Simulation summary

* MnNb2O6 [Pbcn, #60]: r2SCAN+U enthalpy of formation -2.86 eV per atom
* Te3Se3 [R3]: r2SCANh enthalpy of formation -0.01 eV per atom
* ordered Cs2CdGe0.5Si0.5Te4 [Pca21, #29]: r2SCAN+rVV10 enthalpy of formation -0.74 eV per atom
* Cu3ScGa2O6 [P63/mcm]: r2SCAN+U enthalpy of formation -1.94 eV per atom
* Lu5YN4 [R-3m, #166]: DFT (PBEsol) enthalpy of formation -1.51 eV per atom
* ordered Mg0.25Hg0.25Cd0.5Se [I-42m, #121]: r2SCAN+rVV10 enthalpy of formation -0.78 eV per atom
* Na6Tl(N3)7 [R-3, #148]: r2SCAN+rVV10 enthalpy of formation -0.09 eV per atom
* ZnPtS2 [P42/mmc, #131]: r2SCAN meta-GGA enthalpy of formation -0.66 eV per atom
* rutile-type SiO2: r2SCAN meta-GGA enthalpy of formation -2.88 eV per atom; vs experiment: formation enthalpy = -874.4 kJ/mol (stishovite, 298 K)
* cubic spinel Zn2SiO4: r2SCAN meta-GGA enthalpy of formation -2.16 eV per atom; vs experiment: Zn2SiO4 (R-3): formation enthalpy = -1644 kJ/mol
* Ir3Ge2Te [P21/c, #14]: r2SCAN+rVV10 enthalpy of formation -0.25 eV per atom
* BeZn3Al4Sb4Te4 [Pm, #6]: r2SCAN+rVV10 enthalpy of formation -0.36 eV per atom
* Te8S [C2, #5]: r2SCAN meta-GGA enthalpy of formation 0.01 eV per atom
* K2PdC2 [P-3m1]: r2SCAN meta-GGA enthalpy of formation -0.06 eV per atom
* BeInAsTe [R3m, #160]: r2SCAN+rVV10 enthalpy of formation -0.37 eV per atom
* ordered Sb2Te0.5Se2.5 [P21, #4]: r2SCAN+rVV10 enthalpy of formation -0.24 eV per atom
* Ba3Pt3Al2 [P-62m, #189]: vdW-DF3-opt2 enthalpy of formation -0.76 eV per atom
* NaBi3S5 [C2/m, #12]: r2SCAN+rVV10 enthalpy of formation -0.64 eV per atom
* ScHf4Ir3Pt2Sn2Bi2Te [Imm2, #44]: r2SCAN meta-GGA enthalpy of formation -0.92 eV per atom
* La5Ir2B6 [R-3m]: r2SCAN meta-GGA enthalpy of formation -0.56 eV per atom
* NiHfSi2O7 [C2, #5]: r2SCAN+U enthalpy of formation -2.96 eV per atom
* Al3Si5As3 [R3m, #160]: r2SCAN meta-GGA enthalpy of formation -0.30 eV per atom
* Mg15NiO16 [P4/mmm, #123]: r2SCAN+U enthalpy of formation -2.94 eV per atom
* SrBr3 [R-3c, #167]: r2SCAN meta-GGA enthalpy of formation -1.60 eV per atom